With DFT-r2SCAN, we obtain for In3Ba2SrAsSb2 in #38 an E_f of -0.8 eV per atom. Calculations on UGa in #187 with MACE-MPA-0 (machine-learned potential) yield an E_f of -0.1 eV per atom. Calculations on GaPbIO6 in #149 with DFT-HSE06 yield an E_f of -1.0 eV per atom. With DFT-r2SCAN, we obtain for Co7PtNi2 in #156 an E_f of 0.0 eV per atom. Calculations on Rb2Sc2Bi2Se in #139 with DFT-r2SCAN yield an E_f of -1.0 eV per atom. With DFT-r2SCAN, we obtain for Nb4InAlC2 in #187 an E_f of -0.6 eV per atom. With SevenNet-0 (machine-learned potential), we obtain for Ni7Co in #166 an E_f of 0.1 eV per atom. Calculations on K2NiH4 in #139 with RPA@r2SCAN yield an E_f of -0.2 eV per atom. With HSE06+D3(BJ), we obtain for W2TaS2Se2Te2 in P3m1 (remark: doubtful: it includes the strain energy of another functional's geometry) an E_f of -0.6 eV per atom. With DFT-PBEsol, we obtain for Na2SrSe2 in P-3m1 an E_f of -1.4 eV per atom. With SevenNet-l3i5 (machine-learned potential), we obtain for PtCd4 in #68 (remark: doubtful) an E_f of -0.1 eV per atom. With DFT (LDA), we obtain for Na2PdS2 in #36 (remark: doubtful: it includes the strain energy of another functional's geometry) an E_f of -0.9 eV per atom. With DFT-r2SCAN, we obtain for Zr3In2S6 in #12 an E_f of -1.4 eV per atom. With DFT (LDA), we obtain for RbAlS2 in #15 an E_f of -1.4 eV per atom. With r2SCAN+rVV10, we obtain for V4CoNi3Si4 in Pmm2 an E_f of -0.2 eV per atom. Calculations on LaPt in #194 with DFT-HSE06 yield an E_f of -1.3 eV per atom. When LaPt (Cmcm) is measured, the formation enthalpy is -199 kJ/mol (298 K, high temperature calorimetry).